Simulation summary

When the isolated neutral Sc–Ta diatomic system (putative electronic ground state) is calculated with scalar-relativistic r²SCAN, the HOMO energy at 2.2 Å is -3.20 eV. We ran scalar-relativistic r²SCAN on the isolated neutral F–Pt diatomic system (putative electronic ground state) and found that its HOMO energy at 0.6 Å is -4.94 eV, its HOMO energy at 0.7 Å is -4.72 eV, its HOMO energy at 0.8 Å is -4.43 eV, its HOMO energy at 0.9 Å is -3.94 eV, its HOMO energy at 1 Å is -3.66 eV and its HOMO energy at 1.1 Å is -3.81 eV. When the isolated neutral Li–Co diatomic system (putative electronic ground state) is calculated with scalar-relativistic r²SCAN, the HOMO energy at 0.7 Å is -3.24 eV, the HOMO energy at 0.8 Å is -3.06 eV, the HOMO energy at 0.9 Å is -2.91 eV, the HOMO energy at 1 Å is -4.07 eV, the HOMO energy at 1.1 Å is -4.36 eV and the HOMO energy at 1.2 Å is -4.60 eV. We ran scalar-relativistic r²SCAN on the isolated neutral S–Sr diatomic system (putative electronic ground state) and found that its HOMO energy at 0.5 Å is -5.11 eV, its HOMO energy at 0.6 Å is -4.67 eV, its HOMO energy at 0.7 Å is -3.63 eV, its HOMO energy at 0.8 Å is -4.42 eV, its HOMO energy at 0.9 Å is -3.21 eV and its HOMO energy at 1 Å is -2.13 eV. We ran scalar-relativistic r²SCAN on the isolated neutral Ar–La diatomic system (putative electronic ground state) and found that its HOMO energy at 1.2 Å is -2.94 eV, its HOMO energy at 1.3 Å is -2.59 eV, its HOMO energy at 1.4 Å is -2.49 eV, its HOMO energy at 1.5 Å is -2.84 eV, its HOMO energy at 1.6 Å is -2.80 eV and its HOMO energy at 1.8 Å is -2.71 eV. We ran scalar-relativistic r²SCAN on the isolated neutral C–I diatomic system (putative electronic ground state) and found that its HOMO energy at 1.1 Å is -3.85 eV, its HOMO energy at 1.2 Å is -3.85 eV, its HOMO energy at 1.3 Å is -3.93 eV, its HOMO energy at 1.4 Å is -4.06 eV, its HOMO energy at 1.5 Å is -4.23 eV and its HOMO energy at 1.6 Å is -4.42 eV. When the isolated neutral Be–N diatomic system (putative electronic ground state) is calculated with scalar-relativistic r²SCAN, the HOMO energy at 0.6 Å is -4.72 eV, the HOMO energy at 0.7 Å is -4.62 eV, the HOMO energy at 0.8 Å is -5.02 eV, the HOMO energy at 0.9 Å is -6.38 eV, the HOMO energy at 1 Å is -6.35 eV and the HOMO energy at 1.1 Å is -5.92 eV. When the isolated neutral Rb–Sr diatomic system (putative electronic ground state) is calculated with scalar-relativistic r²SCAN, the HOMO energy at 3.5 Å is -2.42 eV, the HOMO energy at 3.75 Å is -2.42 eV and the HOMO energy at 4 Å is -2.44 eV. We ran scalar-relativistic r²SCAN on the isolated neutral C–In diatomic system (putative electronic ground state) and found that its HOMO energy at 0.45 Å is -5.77 eV, its HOMO energy at 0.5 Å is -5.71 eV, its HOMO energy at 0.6 Å is -5.56 eV, its HOMO energy at 0.7 Å is -5.70 eV, its HOMO energy at 0.8 Å is -5.89 eV and its HOMO energy at 0.9 Å is -6.06 eV. We ran scalar-relativistic r²SCAN on the isolated neutral Mg–V diatomic system (putative electronic ground state) and found that its HOMO energy at 1.6 Å is -3.18 eV, its HOMO energy at 1.8 Å is -2.87 eV, its HOMO energy at 2 Å is -2.69 eV, its HOMO energy at 2.2 Å is -3.62 eV, its HOMO energy at 2.4 Å is -3.65 eV and its HOMO energy at 2.6 Å is -3.57 eV. We ran scalar-relativistic r²SCAN on an isolated pair of neutral He and Kr atoms (lowest electronic state found) and found that its HOMO energy at 1.3 Å is -4.74 eV, its HOMO energy at 1.4 Å is -5.64 eV, its HOMO energy at 1.5 Å is -6.45 eV, its HOMO energy at 1.6 Å is -7.15 eV, its HOMO energy at 1.8 Å is -8.19 eV and its HOMO energy at 2 Å is -8.82 eV. When an isolated pair of neutral Ca and Ta atoms (lowest electronic state found) is calculated with scalar-relativistic r²SCAN, the HOMO energy at 0.7 Å is -5.36 eV, the HOMO energy at 0.8 Å is -4.73 eV, the HOMO energy at 0.9 Å is -5.18 eV, the HOMO energy at 1 Å is -4.37 eV, the HOMO energy at 1.1 Å is -4.49 eV and the HOMO energy at 1.2 Å is -3.53 eV.